Crystal & Case & Method & Remark & ∫(ρ↑ − ρ↓) dV over the atom's Voronoi cell [electrons] \\
\hline
diamond cubic Si & vanadium on a lattice site, charge 0, spin 1/2, about D2d symmetry, nucleus: Si with 4 Si at 2.35 to 2.36 Å, 3.88 Å from the atom with the most spin, mean of 8 alike & PBEsol on HSE06 geometries & the ground state is unsure; not a gapped ground state in this method; sensitive to the k-mesh & 0.002 \\